We ran PBE+rVV10L on trigonal PbSiN₂ [P3m1, #156] (+1% equibiaxial strain in (0001), other strain components zero) and found that its hole effective mass mh* harmonically averaged over directions is 0.448 mₑ. We ran PBE on rhombohedral NaBiO₃ (sodium bismuthate(V)) [R3c, #161] (remark: doubtful) and found that its hole effective mass mh* harmonically averaged over directions is 6.909 mₑ. We ran PBEsol on rhombohedral Sc₂InAlO₆ [R3, #146] and found that its hole effective mass mh* harmonically averaged over directions is 1.642 mₑ. We ran mBJ on tetragonal BaSnHf₂O₆ [P4/mmm, #123] (remark: doubtful) and found that its hole effective mass mh* harmonically averaged over directions is 0.996 mₑ. When monoclinic ZnCdBi₄Se₈ [C2, #5] is calculated with PBEsol, the hole effective mass mh* harmonically averaged over directions is 0.412 mₑ. We ran GLLB-SC on trigonal ScTlMo₂O₈ [P3̄m1, #164] and found that its hole effective mass mh* harmonically averaged over directions is 1.608 mₑ. We ran LDA on monoclinic Ga₆AlN₇ [C2/m, #12] (remark: doubtful) and found that its hole effective mass mh* harmonically averaged over directions is 0.709 mₑ. We ran LDA+SOC on trigonal Ga₂BP₃ [P3m1, #156] and found that its hole effective mass mh* harmonically averaged over directions is 0.239 mₑ. We ran mBJ on beta-quartz germania [P6₂22, #180] (remark: doubtful) and found that its hole effective mass mh* harmonically averaged over directions is 4.707 mₑ. When GaAlN2 [Pmn21] is calculated with GLLB-SC, the hole effective mass mh* harmonically averaged over directions is 0.659 mₑ. We ran PBEsol on triclinic SiO₂ (silicon dioxide) [P1, #1] (+1% equibiaxial strain in (001), other strain components zero) (remark: doubtful) and found that its hole effective mass mh* harmonically averaged over directions is 4.610 mₑ. We ran PBEsol+D3 on InTe [P63/mmc] (remark: doubtful: the gap is so narrow that the bands may be inverted) and found that its hole effective mass mh* harmonically averaged over directions is 0.080 mₑ. Experimentally, InTe (tetragonal, I4/mcm) has a hole mass of 0.26 m_e. We ran PBE on BaSrHfTiO6 [P4/nmm] (-0.75% biaxial strain in the (001) plane) (remark: doubtful) and found that its hole effective mass mh* harmonically averaged over directions is 1.452 mₑ. When rhombohedral ordered ZnS₀.₈Se₀.₂ [R3m, #160] is calculated with LAK, the hole effective mass mh* harmonically averaged over directions is 0.477 mₑ. We ran PBEsol on ZnSnO3 [R32] and found that its hole effective mass mh* harmonically averaged over directions is 1.638 mₑ, its GH is 56.45 GPa, its VRH Young's modulus is 152.5 GPa, its c11 is 273.6 GPa and its c12 is 153.5 GPa. We ran TPSS on KLaZr2O6 [Pmma] (+1.5% biaxial strain in the (001) plane) (remark: doubtful) and found that its hole effective mass mh* harmonically averaged over directions is 2.316 mₑ.